Computed values

Crystal & Symmetry & Method & E_f [eV/atom] \\
\hline
orthorhombic bismuth metasilicate & Cmc2₁ & r2SCAN+rVV10 & -2.05 \\
W₃ReC₄ & Pmm2 & r2SCAN & -0.12 \\